At the B2GP-PLYP-D3(BJ)//ωB97X-D3(BJ) level, the gas-phase dissociative electron attachment e⁻ + HfH2Cl → HfHCl⁻ + H (remark: not checked against measurements) shows a thermochemical threshold energy at 0 K of 2.12 eV.